Calculated properties

According to SevenNet-l3i5 (machine-learned potential), monoclinic WMo₃ (space group P2/m) (+1.5% isotropic strain within the (001) plane) has an energy relative to the unstrained cell of 5.112 meV/atom and a mean in-plane stress, positive in tension of 3.368 GPa.

According to GGA-PBE, orthorhombic Sc₂GaAl (space group Cmmm) (+1.6% isotropic strain within the (100) plane) has a volume of 19.5 Å³ per atom.

According to PBE+U, monoclinic Ba₃MnSb₂O₉ (space group C2/c) has a magnetic moment of 0.33 μB per atom.

At the DFT-LDA level, orthorhombic CoNiCu₂ (space group Imm2) (uniaxial strain ∥ [001]: +1.5%) shows a computed band gap of 0.00 eV.

At the DFT-LDA level, RbKS3 (space group Cmc21) (-3% uniaxial strain along [001]) shows an energy relative to the unstrained cell of 2.053 meV/atom and a uniaxial stress, positive in tension of -0.898 GPa.

At the r²SCAN+D3(BJ) level, trigonal Mo₂SSe₂Te (space group P3m1) (P3m1 ordering, 27% unlike pairs) shows a formation energy of -0.68 eV per atom.

At the DFT-LDA level, orthorhombic TiPd (space group Pmma) (under an applied pressure of 9 GPa) shows a density of states within about 0.4 eV of the Fermi level of 1.151 states/eV per atom.

At the GGA-PBE level, rhombohedral Mg₂Cd₄ZnS₇ (space group R-3m) (+1% isotropic strain within the (0001) plane) shows a lattice constant a of 3.828 Å, a lattice constant c of 64.81 Å, a density of 4.773 g/cm³, a mean distance to the nearest neighbour of 2.677 Å, a shortest distance from Cd to its first shell of neighbours of 2.730 Å and a longest distance from Cd to its first shell of neighbours of 2.750 Å.